Simulation summary

Within HSE06-D3(BJ)//r2SCAN+rVV10, the reaction O-Sc(C5H5)2* + O3 → O-Sc(C5H5)(C5H5O3)* (oxidant's insertion; following O-H* + ScCp3 → O-Sc(C5H5)2* + CpH; the grafted Sc is bonded to one O and one OH of the surface) on α-cristobalite SiO2(101) with 4.9 single silanols per nm² (1.63 nm² cell) (remark: not checked against measurements; its electronic state is in doubt) is found to have an adsorption energy before reaction (negative if bound) of -0.29 eV.